Computed values

Formula, Symmetry, System, Functional, Remark, Result
MgZnSc4O8, F-43m, "+2.4% uniaxial strain along [001], other dimensions held", rigid-ion Morse (force field), -, "energy relative to the unstrained cell 5.050 meV/atom; uniaxial stress, positive in tension 5.587 GPa"
Ba2NF, P-3m1, "+4.5% biaxial strain in the (0001) plane, other dimensions held", CHGNet 0.3.0 (machine-learned potential), -, "energy relative to the unstrained cell 20.48 meV/atom; mean in-plane stress, positive in tension 2.968 GPa"
SnGeTe2, "R3m, No. 160", biaxially strained by +1% in the (0001) plane, GGA-PBEsol, -, "energy relative to the unstrained cell 1.341 meV/atom; mean in-plane stress, positive in tension 0.784 GPa"
GaAlAsSb, P3m1, +0.5% uniaxial strain along [1-100], r²SCAN, -, "energy relative to the unstrained cell 0.204 meV/atom; uniaxial stress, positive in tension 0.499 GPa"
YbMn2SbBi, "P3m1, No. 156", +0.8% [0001] uniaxial strain, MACE-MPA-0 (machine-learned potential), -, "energy relative to the unstrained cell 0.207 meV/atom; uniaxial stress, positive in tension 0.320 GPa"
MoTe2, -, "sheet, +2.4% uniaxial strain along a shortest lattice vector", MACE-MPA-0 (machine-learned potential), -, "energy relative to the unstrained cell 5.314 meV/atom; uniaxial stress, positive in tension 1.937 N/m"
Ba2ZrPbO6, "Fm-3m, No. 225", biaxially strained by -2% in the (111) plane, MACE-MPA-0 (machine-learned potential), -, "energy relative to the unstrained cell 9.286 meV/atom; mean in-plane stress, positive in tension -4.767 GPa"
WMoO6, "P4/nmm, No. 129", biaxially strained by +1% in the (001) plane, SevenNet-l3i5 (machine-learned potential), -, "energy relative to the unstrained cell 3.547 meV/atom; mean in-plane stress, positive in tension 3.919 GPa"
W3MoS8, "P-6m2, No. 187", biaxially strained by -4.5% in the (0001) plane, vdW-DF-cx, -, "energy relative to the unstrained cell 72.93 meV/atom; mean in-plane stress, positive in tension -15.88 GPa"
Ti5WC3, "Cm, No. 8", strained +1.12% in shear between [010] and [100], GFN1-xTB (tight binding), -, energy relative to the unstrained cell 0.478 meV/atom; shear stress 1.134 GPa
BaSrTi2O6 (BST 50/50), "Pm, No. 6", biaxially strained by -1.2% in the (001) plane, rigid-ion Morse (force field), doubtful, "energy relative to the unstrained cell 2.662 meV/atom; mean in-plane stress, positive in tension -2.944 GPa"
CuAu-ordered GaAlN2, "P-4m2, No. 115", strained +3% in shear between [110] and [001], SevenNet-0 (machine-learned potential), -, energy relative to the unstrained cell 4.455 meV/atom; shear stress 4.257 GPa
WMoN2, P3m1, -1.2% biaxial strain in the (0001) plane, PET-MAD-S 1.6 (machine-learned potential), -, "energy relative to the unstrained cell 1.980 meV/atom; mean in-plane stress, positive in tension -2.220 GPa"
Cd2SSe, "Cm, No. 8", strained +4.5% in shear between [100] and [010], Stillinger-Weber (force field), -, energy relative to the unstrained cell 5.638 meV/atom; shear stress 1.532 GPa
CsKCl2, "R-3m, No. 166", biaxially strained by -0.5% in the (0001) plane, GGA-PBE, -, "energy relative to the unstrained cell 0.233 meV/atom; mean in-plane stress, positive in tension -0.104 GPa"
Ta2VC3, "I4/mmm, No. 139", "+1.5% (001) biaxial strain, out-of-plane dimension fixed", PET-OMat-S (machine-learned potential), -, "energy relative to the unstrained cell 11.12 meV/atom; mean in-plane stress, positive in tension 10.63 GPa"
zinc aluminate spinel, "Fd-3m, No. 227", biaxially strained by -1.5% in the (001) plane, revPBE, -, "energy relative to the unstrained cell 3.567 meV/atom; mean in-plane stress, positive in tension -3.823 GPa"
LaYO3 (lanthanum yttriate), "P3m1, No. 156", +3% axial strain along [11-20] at fixed cross-section, GGA-PBEsol, -, "energy relative to the unstrained cell 8.355 meV/atom; uniaxial stress, positive in tension 6.261 GPa"
InAlPAs, "R3m, No. 160", biaxially strained by +2% in the (0001) plane, GGA-PBEsol, -, "energy relative to the unstrained cell 8.267 meV/atom; mean in-plane stress, positive in tension 2.681 GPa"
Ba2ZrTe4, "I4/mmm, No. 139", biaxially strained by -0.8% in the (001) plane, GGA-PBEsol, -, "energy relative to the unstrained cell 1.475 meV/atom; mean in-plane stress, positive in tension -0.699 GPa"
Sc2GaY2N5, "I4/mmm, No. 139", +1% [100] uniaxial strain, PET-MAD-S 1.6 (machine-learned potential), -, "energy relative to the unstrained cell 1.118 meV/atom; uniaxial stress, positive in tension 2.838 GPa"
Al2Cu, "I4/mmm, No. 139", +1% [100] uniaxial strain, PET-MAD-S 1.6 (machine-learned potential), -, "energy relative to the unstrained cell 0.512 meV/atom; uniaxial stress, positive in tension 1.127 GPa"
Al3NP2, "P3m1, No. 156", "+3% (0001) biaxial strain, out-of-plane dimension fixed", r²SCAN, -, "energy relative to the unstrained cell 21.83 meV/atom; mean in-plane stress, positive in tension 6.560 GPa"
MoSSe, "P-6m2, No. 187", -0.5% [11-20] uniaxial strain, MACE-MPA-0+D3(BJ) (machine-learned potential), -, "energy relative to the unstrained cell 0.334 meV/atom; uniaxial stress, positive in tension -1.138 GPa"
zinc orthosilicate-II, -, +2.4% [001] uniaxial strain, MACE-MPA-0 (machine-learned potential), -, "energy relative to the unstrained cell 1.746 meV/atom; uniaxial stress, positive in tension 1.972 GPa"
wurtzite ZnS, P63mc, +1.2% shear strain between [11-20] and [1-100], Stillinger-Weber (force field), -, energy relative to the unstrained cell 0.198 meV/atom; shear stress 0.250 GPa
hafnium indium carbide MAX phase, -, -1.2% [1-100] uniaxial strain, SevenNet-0 (machine-learned potential), -, "energy relative to the unstrained cell 1.159 meV/atom; uniaxial stress, positive in tension -1.736 GPa"
AlB2N3, P63mc, +1% biaxial strain in the (0001) plane, GGA-PBEsol, -, "energy relative to the unstrained cell 3.013 meV/atom; mean in-plane stress, positive in tension 6.551 GPa"
In3Ga2AlN6, "P3m1, No. 156", -3% [11-20] uniaxial strain, GFN1-xTB (tight binding), -, "energy relative to the unstrained cell 4.330 meV/atom; uniaxial stress, positive in tension -3.124 GPa"
Co4GeSi3, "R3, No. 146", biaxially strained by -0.5% in the (0001) plane, MACE-MPA-0 (machine-learned potential), -, "energy relative to the unstrained cell 0.767 meV/atom; mean in-plane stress, positive in tension -2.220 GPa"
MnFePtNi, Pmmm, -2.4% biaxial strain in the (001) plane, MACE-MPA-0 (machine-learned potential), -, "energy relative to the unstrained cell 8.852 meV/atom; mean in-plane stress, positive in tension -4.864 GPa"
NiPdRh4S8, F-43m, +2.4% biaxial strain in the (001) plane, PET-OMat-S (machine-learned potential), -, "energy relative to the unstrained cell 7.238 meV/atom; mean in-plane stress, positive in tension 2.829 GPa"